Calculated properties

saddle-point configuration for an inward F hop at the (Al,Co)-terminated CoAl(110) surface, the most weakly bound atom of an adsorbed layer of 4.4 F atoms/nm² (3 per cell), with the others left on the surface, between its most stable site on the surface and that up to 2.15 Å deep / rev-vdW-DF2 / vertical position of F above the clean surface's outermost atoms -1.05 Å / distance from the fluorine atom to its nearest aluminum neighbor 1.84 Å / distance from the fluorine atom to its nearest cobalt neighbor 2.09 Å / distance from F to its nearest F neighbor in the adlayer 4.86 Å / atoms-in-molecules (AIM) charge of fluorine -0.98 e